Calculated properties

compound; system; theory; remark; greatest force pulling the fragment of 1 Al and 1 Cl back [eV/Å]; rise of the fragment of 1 Al and 1 Cl at the greatest force [Å]; angle of its flight from the normal (as the fragment of 1 Al and 1 Cl comes clear) [degrees]; kinetic energy of its lateral motion (as the fragment of 1 Al and 1 Cl comes clear) [eV]; kinetic energy of its rotation and vibration (as the fragment of 1 Al and 1 Cl comes clear) [eV]; kinetic energy of the slab (as the fragment of 1 Al and 1 Cl comes clear) [eV]
reconstructed OH-terminated amorphous Al2O3 surface after OH-to-Cl exchange at 5.4 nm⁻²; recoil ejection of AlCl from the surface, kick along the outward normal to the group fragment of 1 Al and 1 Cl as a whole with ligands that it shared with its neighbours, which has 3 Al-O and 1 Cl-Al bonds to the surface and whose Al lies 3.80 Å below the highest atom, 1.11 nm² cell at 0 K, one trajectory after a recoil of 28.84 eV; r2SCAN molecular dynamics; a learned potential made the glass; 7.06; 1.22; 14; 0.50; 1.47; 3.25